{"compound": "ordered In0.5Ga0.5Se", "space_group": "R3m", "method": "HSE06+D3(BJ)", "conduction-band effective mass [m_0]": 0.13}
{"compound": "Ca3La3As2PS3", "space_group": "Cm", "method": "GGA-PBEsol", "remark": "doubtful", "conduction-band effective mass [m_0]": 0.30}
{"compound": "Zn4VPN6", "space_group": "Cm", "method": "GGA-PBEsol", "conduction-band effective mass [m_0]": 1.04}
{"compound": "NaTlSe2S", "space_group": "Cm", "method": "HSE06 hybrid DFT", "conduction-band effective mass [m_0]": 0.34}
{"compound": "Cs3Rb3ZnHg2Te3", "space_group": "Imm2", "method": "r2SCAN meta-GGA", "remark": "doubtful", "conduction-band effective mass [m_0]": 0.37}
{"compound": "YZnAsO", "space_group": "R-3m", "method": "r2SCAN meta-GGA", "remark": "doubtful", "conduction-band effective mass [m_0]": 0.36}
{"compound": "ordered In0.5Al0.5S", "space_group": "C2/c", "method": "SG4", "remark": "doubtful: the gap is so narrow that the bands may be inverted", "conduction-band effective mass [m_0]": 0.16}
{"compound": "BaWS4", "space_group": "I41/amd", "method": "vdW-DF3-opt1", "conduction-band effective mass [m_0]": 0.58}
{"compound": "K2Ca2AsP", "space_group": "P-4m2", "method": "r2SCAN meta-GGA", "conduction-band effective mass [m_0]": 0.30}
{"compound": "Ag2TiCl6", "space_group": "R-3", "method": "AM05", "remark": "doubtful", "conduction-band effective mass [m_0]": 1.74}
{"compound": "Ba5S4Se", "space_group": "C2/m", "method": "HSE06 hybrid DFT", "remark": "doubtful", "conduction-band effective mass [m_0]": 0.43}
{"compound": "Li5InO4", "space_group": "P2/m", "method": "MS-PBEl", "conduction-band effective mass [m_0]": 0.51}
{"compound": "Al2GeS", "space_group": "I-42d", "method": "SG4", "conduction-band effective mass [m_0]": 0.29}
{"compound": "CsRbThBaS4", "space_group": "P2/m", "method": "r2SCAN meta-GGA", "conduction-band effective mass [m_0]": 0.67}
{"compound": "AgInRuH6", "space_group": "P312", "method": "mTASK", "conduction-band effective mass [m_0]": 0.55}
{"compound": "KNaHOCl", "space_group": "Pm", "method": "DFT-LDA", "conduction-band effective mass [m_0]": 0.42}
{"compound": "Ba3SSe2", "space_group": "P-3m1", "method": "HSE06 hybrid DFT", "conduction-band effective mass [m_0]": 0.42}
{"compound": "Sr2AgO2I", "space_group": "R-3m", "method": "GGA-PBEsol", "conduction-band effective mass [m_0]": 0.54}
{"compound": "Ba2YSbO6", "space_group": "R-3", "method": "DFT-LDA", "conduction-band effective mass [m_0]": 0.44}
{"compound": "NaRbSeO4", "space_group": "I-4", "method": "GGA-PBEsol", "conduction-band effective mass [m_0]": 0.65}
{"compound": "Hf2PtSe6", "space_group": "R-3", "method": "MS-B86bl", "remark": "doubtful", "conduction-band effective mass [m_0]": 0.91}
{"compound": "KBrI2", "space_group": "P6_3/mmc", "method": "GGA-PBEsol", "conduction-band effective mass [m_0]": 0.71}
{"compound": "Al7P3As3Sb", "space_group": "R3m", "method": "r2SCAN meta-GGA", "conduction-band effective mass [m_0]": 0.34}
{"compound": "ordered Ba0.5Sr0.25Ca0.25Te", "space_group": "I4/mmm", "method": "r2SCAN+D3(BJ)", "remark": "doubtful", "conduction-band effective mass [m_0]": 0.37}
{"compound": "BeZnTeS", "space_group": "Pm", "method": "SG4", "conduction-band effective mass [m_0]": 0.27}
{"compound": "PbSi5C6", "space_group": "Pmm2", "method": "GFN1-xTB (tight binding)", "conduction-band effective mass [m_0]": 0.40}
{"compound": "ordered CdBe2S2.5Se0.5", "space_group": "R3m", "method": "LDA+U", "conduction-band effective mass [m_0]": 0.34}
{"compound": "BiSbNb2O8", "space_group": "P-1", "method": "N12", "conduction-band effective mass [m_0]": 1.73}
{"compound": "Rb2YScSe2S2", "space_group": "P2/m", "method": "vdW-DF2", "conduction-band effective mass [m_0]": 0.77}
{"compound": "SrAg2S2", "space_group": "P-3m1", "method": "TASK", "conduction-band effective mass [m_0]": 0.25}
{"compound": "Cd3BeSeTe3", "space_group": "R3m", "method": "r2SCAN meta-GGA", "conduction-band effective mass [m_0]": 0.12}
{"compound": "ordered LiMg0.5Zn0.5Sb", "space_group": "P-4m2", "method": "GGA-PBEsol", "remark": "doubtful", "conduction-band effective mass [m_0]": 0.10}